r2SCAN run on ZnPb₄S₂Se₃ in I4̄m2, No. 119 finished: density = 5.898 g/cm³, mean distance to the nearest neighbour = 2.768 Å, lattice constant a = 4.393 Å, lattice constant c = 34.86 Å, mean distance from the Pb site to its 4 nearest neighbours = 2.916 Å
PBEsol run on AuInTeSe in P4mm, No. 99 finished: density = 9.031 g/cm³, mean distance to the nearest neighbour = 2.761 Å, lattice constant a = 4.086 Å, lattice constant c = 11.41 Å, mean distance from the Te site to its 6 nearest neighbours = 2.909 Å
r2SCAN run on Ba₂ScBiO₆ in P4/mmm, No. 123, P4/mmm order with 33% unlike pairs finished: density = 6.934 g/cm³, mean distance to the nearest neighbour = 2.238 Å
r2SCAN run on HfCr₂AlC₂ in P6₃/mmc, No. 194 finished: density = 7.491 g/cm³, mean distance to the nearest neighbour = 2.182 Å, lattice constant a = 3.070 Å, lattice constant c = 18.12 Å, mean distance from the Hf site to its 6 nearest neighbours = 2.294 Å
r2SCAN run on Ni₃Ga in Fm3̄m, No. 225 finished: density = 9.204 g/cm³, mean distance to the nearest neighbour = 2.433 Å, lattice constant a = 5.619 Å, mean distance from the Ni site to its 8 nearest neighbours = 2.433 Å
r2SCAN run on TaW2Cu in Fm-3m finished: density = 16.39 g/cm³, mean distance to the nearest neighbour = 2.721 Å, lattice constant a = 6.284 Å, mean distance from the Cu site to its 8 nearest neighbours = 2.721 Å
PBEsol run on NiAgRu₃ in Cm, No. 8 finished: density = 11.54 g/cm³, mean distance to the nearest neighbour = 2.548 Å, lattice constant a = 8.883 Å, lattice constant b = 2.677 Å, lattice constant c = 6.591 Å, β of the conventional cell = 120.4 °
r2SCAN run on MgYRh2Ga2 in P-3m1 finished: density = 7.221 g/cm³, mean distance to the nearest neighbour = 2.635 Å, lattice constant a = 4.287 Å, lattice constant c = 6.626 Å, mean distance from the Ga site to its 4 nearest neighbours = 2.523 Å
r2SCAN run on Au₃Ag₄Ni₂In₃ in P3m1, No. 156 finished: density = 11.66 g/cm³, mean distance to the nearest neighbour = 2.773 Å, lattice constant a = 3.034 Å, lattice constant c = 26.50 Å, mean distance from the Ni site to its 12 nearest neighbours = 2.824 Å
PBEsol run on Hf₂MnAu₉ in P4/mmm, No. 123 finished: density = 17.25 g/cm³, lattice constant a = 4.178 Å, mean distance from the Hf site to its 12 nearest neighbours = 2.928 Å
r2SCAN run on Sr₂PtAuZn₁₂ in I4/mmm, No. 139 finished: density = 7.320 g/cm³, mean distance to the nearest neighbour = 2.645 Å, lattice constant a = 6.238 Å, lattice constant c = 15.77 Å, mean distance from the Zn site to its first shell of neighbours = 2.776 Å
r2SCAN+D3(BJ) run on SbGaSe₂Te in Cm, No. 8 finished: density = 5.623 g/cm³, mean distance to the nearest neighbour = 2.635 Å, lattice constant a = 6.949 Å, lattice constant b = 4.007 Å, lattice constant c = 10.39 Å, β of the conventional cell = 103.0 °
PBEsol run on Ni₂Ir₂GeSi in P4/mmm, No. 123 finished: density = 11.92 g/cm³, mean distance to the nearest neighbour = 2.370 Å, lattice constant a = 3.927 Å, lattice constant c = 10.88 Å, mean distance from the Ir site to its 10 nearest neighbours = 2.648 Å
r2SCAN run on NbMo₅W₃ in Imm2, No. 44 finished: density = 12.96 g/cm³, mean distance to the nearest neighbour = 2.726 Å, lattice constant a = 3.173 Å, lattice constant b = 9.524 Å, lattice constant c = 9.529 Å, mean distance from the Nb site to its 8 nearest neighbours = 2.772 Å
r2SCAN run on VCu₈ in I4/mmm, No. 139 finished: density = 8.626 g/cm³, mean distance to the nearest neighbour = 2.513 Å, lattice constant a = 7.625 Å, lattice constant c = 3.704 Å, mean distance from the Cu site to its 12 nearest neighbours = 2.565 Å
r2SCAN run on PbBe₂ZnSe₄ in Pm, No. 6 finished: density = 5.605 g/cm³, mean distance to the nearest neighbour = 2.354 Å, lattice constant a = 6.821 Å, lattice constant b = 3.849 Å, lattice constant c = 6.901 Å, β of the conventional cell = 97.36 °
r2SCAN run on Ag₃Cu₃Ga₂ in Pmmm, No. 47 finished: density = 9.297 g/cm³, mean distance to the nearest neighbour = 2.659 Å, lattice constant a = 3.652 Å, lattice constant b = 4.015 Å, lattice constant c = 7.963 Å, mean distance from the Ag site to its 12 nearest neighbours = 2.761 Å
r2SCAN run on tantalum digermanide in P4/nmm, No. 129 finished: density = 10.69 g/cm³, mean distance to the nearest neighbour = 2.664 Å, lattice constant a = 3.546 Å, lattice constant c = 8.063 Å, shortest distance from Ta to another atom = 2.728 Å; vs observed: TaGe2 (CrSi2 type, P6222): density = 11.392 g/cm³ (X-ray density)
r2SCAN run on Pt₂NiSi in Fmmm, No. 69 finished: density = 14.87 g/cm³, mean distance to the nearest neighbour = 2.425 Å, lattice constant a = 7.282 Å, lattice constant b = 7.535 Å, lattice constant c = 7.764 Å, mean distance from the Si site to its 12 nearest neighbours = 2.677 Å
PBEsol run on U₂RhTl₈ in P4/mmm, No. 123 finished: density = 12.99 g/cm³, mean distance to the nearest neighbour = 2.922 Å, lattice constant a = 5.498 Å, lattice constant c = 9.361 Å, mean distance from the Tl site to its first shell of neighbours = 3.183 Å
r2SCAN run on RePd₇Pt in Imm2, No. 44 finished: density = 13.97 g/cm³, mean distance to the nearest neighbour = 2.679 Å, lattice constant a = 3.921 Å, lattice constant b = 8.260 Å, lattice constant c = 8.266 Å, mean distance from the Re site to its 12 nearest neighbours = 2.714 Å
HSE06 run on Al₄BSb₅ in I4̄m2, No. 119 finished: density = 4.488 g/cm³, mean distance to the nearest neighbour = 2.576 Å, lattice constant a = 4.207 Å, lattice constant c = 30.42 Å, mean distance from the Sb site to its 4 nearest neighbours = 2.599 Å
r2SCAN+rVV10 run on Zr2SnS4Te2 in Cm finished: density = 4.629 g/cm³, mean distance to the nearest neighbour = 2.627 Å, lattice constant a = 15.34 Å, lattice constant b = 3.710 Å, lattice constant c = 9.072 Å, β of the conventional cell = 107.9 °
r2SCAN run on Be₂Zn₃Te₅ in R3m, No. 160 finished: density = 5.396 g/cm³, mean distance to the nearest neighbour = 2.537 Å, lattice constant a = 4.198 Å, lattice constant c = 51.55 Å, mean distance from the Te site to its 4 nearest neighbours = 2.574 Å
r2SCAN+rVV10 run on CrAsS₄ in C2/m, No. 12, started as C2/m (form 2) finished: density = 3.709 g/cm³, mean distance to the nearest neighbour = 2.371 Å, lattice constant a = 12.69 Å, lattice constant b = 3.394 Å, lattice constant c = 5.969 Å, β of the conventional cell = 117.2 °
r2SCAN run on Ba₄SrMgN₂Bi₂ in Cmmm, No. 65 finished: density = 5.987 g/cm³, mean distance to the nearest neighbour = 2.754 Å, lattice constant a = 9.625 Å, lattice constant b = 11.38 Å, lattice constant c = 5.608 Å, mean distance from the Mg site to its 2 nearest neighbours = 2.035 Å
r2SCAN run on Fe₁₂Mn₃Ni in Pm3̄m, No. 221 finished: density = 7.556 g/cm³, mean distance to the nearest neighbour = 2.486 Å, lattice constant a = 5.813 Å, mean distance from the Mn site to its 8 nearest neighbours = 2.539 Å
r2SCAN run on VGeO₄ in Cmmm, No. 65 finished: density = 5.417 g/cm³, mean distance to the nearest neighbour = 1.895 Å
r2SCAN run on Mn8V3CrIr4 in Pm-3m (remark: doubtful) finished: density = 10.56 g/cm³, mean distance to the nearest neighbour = 2.615 Å, lattice constant a = 6.058 Å, mean distance from the Mn site to its 8 nearest neighbours = 2.623 Å
r2SCAN run on Pb2IrO4 in P4/mmm (remark: doubtful: a missing or small moment may come from starting with too little spin, or none) finished: density = 9.714 g/cm³, mean distance to the nearest neighbour = 2.134 Å, lattice constant a = 5.957 Å, lattice constant c = 3.230 Å, mean distance from the Pb site to its 8 nearest neighbours = 2.661 Å
r2SCAN run on CsCl-type rhodium aluminide, -1% biaxial strain in the (110) plane finished: density = 8.275 g/cm³, mean distance to the nearest neighbour = 2.553 Å, shortest distance from Al to its first shell of neighbours = 2.553 Å, longest distance from Al to its first shell of neighbours = 2.583 Å, strain normal to the (110) plane = 0.733 %; vs observed: unstrained RhAl (Pm-3m): density = 8.1 g/cm³ (X-ray)
r2SCAN run on AgSn2Se3 in C2/m, C2/m order finished: density = 6.595 g/cm³, mean distance to the nearest neighbour = 2.873 Å, lattice constant a = 7.100 Å, lattice constant b = 12.36 Å, lattice constant c = 7.084 Å, β of the conventional cell = 109.4 °